DFT results

| compound | symmetry | case | method | remark | surface energy σ [J/m^2] | measured |
|---|---|---|---|---|---|---|
| CuAu4(10-11) surface | R-3m | film thickness 10.1 Å | r2SCAN | doubtful: it includes the strain energy of another functional's geometry | 1.11 | Cu0.2Au0.8 (alloy): mean surface energy 1.14 J/m² (1123 K) |
| SnGe4STe4(11-20) surface | R3m | film thickness 6.3 Å | r2SCAN | doubtful: it includes the strain energy of another functional's geometry | 0.35 | - |
| Mg3HgS2Te2(11-20) surface | P3m1 | film thickness 6.5 Å | PBEsol | - | 0.33 | - |
| PbSbAsO6(11-20) surface | P312 | film thickness 7.8 Å | PBE | - | 0.76 | - |
| CoCuSn2 | P-3m1 | (10-10) surface, 6.9 Å film | RPBE | doubtful: it includes the strain energy of another functional's geometry | 1.07 | - |
| WTaN2(100) surface | Imm2 | film thickness 4.4 Å | vdW-DF | doubtful: it includes the strain energy of another functional's geometry | 2.59 | - |
| alpha-Fe(110) surface | - | film thickness 7.9 Å | PBEsol | - | 2.91 | Fe (Im-3m): mean surface energy 2.17 J/m² |
| Ti4CS(100) surface | I-4m2 | film thickness 4.5 Å | RPBE | doubtful: it includes the strain energy of another functional's geometry | 0.95 | - |
| Al2O3 | R-3 | (11-20) surface, 4.8 Å film | SevenNet-l3i5+D3(BJ) (machine-learned potential) | - | 1.76 | Al2O3 (phase not stated): mean surface energy 0.905 J/m² (face) |
| MgGeN2(11-20) surface | R3m | film thickness 6.4 Å | PBEsol | - | 1.26 | - |
| LiC(100) surface | Immm | film thickness 10.9 Å | PET-OMAD-S (machine-learned potential) | - | 0.55 | - |
| LuNaS2(11-20) surface | R-3m | film thickness 3.8 Å | LDA | - | 0.84 | - |